First-principles data

The Cr interstitial in Ge-I (at the measured lattice, charge +1, spin 5/2, about Td symmetry, nucleus: Cr with 10 Ge at 2.57 to 2.86 Å, part of the defect and with the most spin) was studied in DFT-HSE06 (remark: transition-metal guests' couplings missed their lab check; the orbital term is left out, and may be large), where its ⁵³Cr hyperfine tensor eigenvalue with the smallest absolute value equals 19.3 MHz, its ⁵³Cr A-tensor principal component of second-largest magnitude equals 19.3 MHz, its ⁵³Cr principal hyperfine coupling constant (largest in magnitude) equals 19.3 MHz and its core spin-polarisation contribution to the ⁵³Cr Fermi contact term equals 44.8 MHz.